Computed values

Task: estimate the transition-state theory on r2SCAN+rVV10 result for dicarbonyl(methylcyclopentadienyl)(nitrosyl)molybdenum adsorbed on amorphous Ta2O5 with 4.7 OH per nm² (1.27 nm² cell) (remark: not checked against measurements; one patch of a glass that a learned potential made; the slab has a lower form).
Answer: Arrhenius activation energy for molecular desorption (250 °C) 1.20 eV, log10(A_des / s⁻¹) for molecular desorption at 250 °C 19.0, log10 of the rate coefficient for molecular desorption in s⁻¹ at 150 °C 4.7, log10 of the rate coefficient for molecular desorption in s⁻¹ at 250 °C 7.4, log10 of the rate coefficient for molecular desorption in s⁻¹ at 350 °C 9.3 and log10 of the rate coefficient for molecular desorption in s⁻¹ at 450 °C 10.6

Task: estimate the transition-state theory on r2SCAN+rVV10 result for bis(ethylcyclopentadienyl)ruthenium adsorbed on ZnO(0001) (wurtzite, hydroxylated, bridging OH 5.6/nm²) (in-plane cell area 1.08 nm²) (remark: not checked against measurements; the polar slab has an unscreened field).
Answer: Arrhenius activation energy for molecular desorption (250 °C) 1.06 eV, log10(A_des / s⁻¹) for molecular desorption at 250 °C 17.7, log10 of the rate coefficient for molecular desorption in s⁻¹ at 150 °C 5.0, log10 of the rate coefficient for molecular desorption in s⁻¹ at 250 °C 7.5, log10 of the rate coefficient for molecular desorption in s⁻¹ at 350 °C 9.1 and log10 of the rate coefficient for molecular desorption in s⁻¹ at 450 °C 10.2